{"formula": "aluminum orthoniobate (AlNbO₄)", "sg": "Cmmm, orthorhombic", "case": "keeping the TiNbO₄ lattice", "xc": "r²SCAN", "mean nearest-neighbour distance [angstrom]": 1.973, "average distance from the Al site to its 6 nearest neighbors [angstrom]": 1.990}
{"formula": "Mg1 Pb3 S5 Sn1", "sg": "R3m, rhombohedral", "case": "keeping the Pb₃CdSnS₅ lattice", "xc": "HSE06", "mean nearest-neighbour distance [angstrom]": 2.885, "average distance from the Mg site to its 6 nearest neighbors [angstrom]": 2.744}
{"formula": "rhombohedral lanthanum aluminium oxide", "sg": "R3̄c, rhombohedral", "case": "(101̄0) plane strained biaxially by +2.4%, remaining dimensions unchanged", "xc": "r²SCAN", "mean nearest-neighbour distance [angstrom]": 2.050, "shortest center-to-vertex distance in the Al coordination polyhedron [angstrom]": 1.923, "longest Al–neighbour distance in the first coordination sphere [angstrom]": 1.945}
{"formula": "S3 Se5 Sn3 Zr1", "sg": "P3m1, trigonal", "case": "keeping the TiSn₃S₃Se₅ lattice", "xc": "r²SCAN+rVV10", "mean nearest-neighbour distance [angstrom]": 2.629, "average distance from the Zr site to its 6 nearest neighbors [angstrom]": 2.623}
{"formula": "aluminium antimonide (AlSb)", "sg": "F4̄3m, cubic", "case": "(001) plane strained biaxially by -3.6%, remaining dimensions unchanged", "xc": "r²SCAN", "mean nearest-neighbour distance [angstrom]": 2.614, "shortest center-to-vertex distance in the Sb coordination polyhedron [angstrom]": 2.614, "longest Sb–neighbour distance in the first coordination sphere [angstrom]": 2.614}
{"formula": "manganese monotelluride (MnTe)", "sg": "P6₃mc, hexagonal", "case": "keeping the CdTe lattice", "xc": "HSE06", "mean nearest-neighbour distance [angstrom]": 2.840, "average distance from the Mn site to its 4 nearest neighbors [angstrom]": 2.843}
{"formula": "C2 In1 Sc4 Si1", "sg": "P6̄m2, hexagonal", "case": "keeping the Sc₄InGeC₂ lattice", "xc": "r²SCAN", "mean nearest-neighbour distance [angstrom]": 2.485, "average distance from the Si site to its 12 nearest neighbors [angstrom]": 3.131}
{"formula": "Cu2 In1 Ti1", "sg": "Fm3̄m, cubic", "case": "keeping the ScCu₂In lattice", "xc": "PBEsol", "mean nearest-neighbour distance [angstrom]": 2.737, "average distance from the Ti site to its 8 nearest neighbors [angstrom]": 2.737}